| Compound | Case | Functional | Remark | Result |
|---|---|---|---|---|
| dissociation of adsorbed BHOC(CH$_{3}$)(CHC(CH$_{3}$)(O)) into adsorbed BOC(CH$_{3}$)(CHC(CH$_{3}$)(O)) and an adsorbed H atom on the (100) surface of Rh | - | harmonic transition-state theory on optB88-vdW//rev-vdW-DF2 | the same calculation in rev-vdW-DF2 missed its lab check on barriers; a bond is so stretched that an adsorbate may be little more than its pieces | log₁₀ of the forward rate constant k$_{f}$ (s⁻¹) at 200 °C 13.0; log₁₀ of the forward rate constant k$_{f}$ (s⁻¹) at 300 °C 13.1; log₁₀ of the forward rate constant k$_{f}$ (s⁻¹) at 400 °C 13.1 |
| MoF$_{5}$* + H* → MoF$_{4}$* + HF* over Mo(110) at an H precoverage of 10.7 per nm² | A = 1.12 nm² | harmonic transition-state theory on optB88-vdW//rev-vdW-DF2 | the same calculation in rev-vdW-DF2 missed its lab check on clean surfaces' barriers; an adsorbed state may be short-lived; only an estimate, as no saddle converged; may be too fast, as any rise to the separated fragments isn't counted | log₁₀(k$_{1}$/s⁻¹), forward step, per site with θ = 1 for each adsorbed reactant, T = 200 °C -4.0; log₁₀(k$_{1}$/s⁻¹), forward step, per site with θ = 1 for each adsorbed reactant, T = 300 °C -0.8; log₁₀(k$_{1}$/s⁻¹), forward step, per site with θ = 1 for each adsorbed reactant, T = 400 °C 1.5 |
| reaction Ni(cyclo[C(CHCH3)CHCHCHCH])(EtCp)* → Ni(EtCp)* + cyclo[C(CHCH3)CHCHCHCH]* on Al/Ni-terminated NiAl(110) | - | harmonic transition-state theory on r2SCAN+rVV10//rev-vdW-DF2 | the same calculation in rev-vdW-DF2 missed its lab check on barriers; an adsorbate's ring lies on the surface, and has nearly left its metal; no saddle, as the path falls straight to the products | log₁₀ of the forward rate constant k$_{f}$ (s⁻¹) at 200 °C 10.3; log₁₀ of the forward rate constant k$_{f}$ (s⁻¹) at 300 °C 10.8; log₁₀ of the forward rate constant k$_{f}$ (s⁻¹) at 400 °C 11.2 |
| reaction Ru(CH2CHCHCH2)(PhEt)* → Ru(PhEt)* + CH2CHCHCH2* on Ru(0001) precovered with 7.5 CO per nm² | 1.59 nm² cell, PhEt: ethylbenzene | harmonic transition-state theory on rev-vdW-DF2 | this method missed its lab check on clean surfaces' barriers; an adsorbate's ring lies on the surface, and has nearly left its metal; an adsorbed state may be short-lived; a lower path may have been missed; only an estimate, as no saddle converged; may be too fast, as any rise to the separated fragments isn't counted | log₁₀ of the forward rate constant k$_{f}$ (s⁻¹) at 200 °C -2.9; log₁₀ of the forward rate constant k$_{f}$ (s⁻¹) at 300 °C 0.7; log₁₀ of the forward rate constant k$_{f}$ (s⁻¹) at 400 °C 3.2 |
| the reaction Si2H6* → SiH3SiH2* + H* on Si-terminated tetragonal MoSi2(112) precovered with 4.8 Cl per nm² | 1.24 nm² cell | harmonic transition-state theory on optB88-vdW//rev-vdW-DF2 | the same calculation in rev-vdW-DF2 missed its lab check on clean surfaces' barriers; the surface itself rearranges; the layer rearranges into a higher form than its reference, and a lower one may exist; only an estimate, as no saddle converged | log₁₀ of the forward rate constant k$_{f}$ (s⁻¹) at 200 °C 7.2; log₁₀ of the forward rate constant k$_{f}$ (s⁻¹) at 300 °C 8.0; log₁₀ of the forward rate constant k$_{f}$ (s⁻¹) at 400 °C 8.5; base-10 logarithm of the per-site reverse rate constant in s⁻¹ at 300 °C and unit coverages 5.0 |
| cyclo[C(CH$_{3}$)CH$_{2}$CH$_{2}$CHCH]* → MeCpH* + H* on Ir(100) | MeCpH: 1-methylcyclopentadiene | harmonic transition-state theory on optB88-vdW//rev-vdW-DF2 | the same calculation in rev-vdW-DF2 missed its lab check on barriers | log₁₀ of the forward rate constant k$_{f}$ (s⁻¹) at 200 °C 12.1; log₁₀ of the forward rate constant k$_{f}$ (s⁻¹) at 300 °C 12.3; log₁₀ of the forward rate constant k$_{f}$ (s⁻¹) at 400 °C 12.4; base-10 logarithm of the per-site reverse rate constant in s⁻¹ at 300 °C and unit coverages 4.4 |
| SiF$_{2}$N(CH$_{3}$)$_{2}$(a) → SiFN(CH$_{3}$)$_{2}$(a) + F(a) on CoSi$_{2}$(110)-Co/Si | - | harmonic transition-state theory on RPBE//rev-vdW-DF2 | - | log₁₀ of the forward rate constant k$_{f}$ (s⁻¹) at 200 °C 4.6; log₁₀ of the forward rate constant k$_{f}$ (s⁻¹) at 300 °C 6.1; log₁₀ of the forward rate constant k$_{f}$ (s⁻¹) at 400 °C 7.2 |
| dissociation of adsorbed Al(CH$_{3}$CH(CH$_{2}$)CH$_{3}$)3F into adsorbed Al(CH$_{3}$CH(CH$_{2}$)CH$_{3}$)3 and adsorbed F on Al-terminated D0₂₃-ZrAl$_{3}$(110) | - | harmonic transition-state theory on optB88-vdW//rev-vdW-DF2 | the same calculation in rev-vdW-DF2 missed its lab check on barriers; only an estimate, as no saddle converged; a reactant or product has no intact minimum | log₁₀ of the forward rate constant k$_{f}$ (s⁻¹) at 200 °C 4.1; log₁₀ of the forward rate constant k$_{f}$ (s⁻¹) at 300 °C 5.7; log₁₀ of the forward rate constant k$_{f}$ (s⁻¹) at 400 °C 6.7 |
| SiH$_{3}$N(CH$_{3}$)$_{2}$* → N(CH$_{3}$)$_{2}$* + SiH$_{3}$* step on a mixed Ni/Si-terminated NiSi(111) slab carrying 1.9 co-adsorbed Cp per nm² | A = 1.54 nm² | harmonic transition-state theory on RPBE//rev-vdW-DF2 | an adsorbed state may be short-lived; a lower path, on which other bonds change too, may exist; may be too fast, as any rise to the separated fragments isn't counted; the reactant is unbound in this method, so this means little | log₁₀ of the forward rate constant k$_{f}$ (s⁻¹) at 200 °C 6.2; log₁₀ of the forward rate constant k$_{f}$ (s⁻¹) at 300 °C 7.2; log₁₀ of the forward rate constant k$_{f}$ (s⁻¹) at 400 °C 7.9 |
| the reaction Cu(cod)* → Cu* + cod* on Al/Cu-terminated θ-CuAl2(101) | cod: 1,5-cyclooctadiene | harmonic transition-state theory on optB88-vdW//rev-vdW-DF2 | the same calculation in rev-vdW-DF2 missed its lab check on barriers; the saddle has no imaginary mode on a rigid slab; an earlier saddle may be higher | log₁₀ of the forward rate constant k$_{f}$ (s⁻¹) at 200 °C 11.9; log₁₀ of the forward rate constant k$_{f}$ (s⁻¹) at 300 °C 12.0; log₁₀ of the forward rate constant k$_{f}$ (s⁻¹) at 400 °C 12.1; base-10 logarithm of the per-site reverse rate constant in s⁻¹ at 300 °C and unit coverages 11.4 |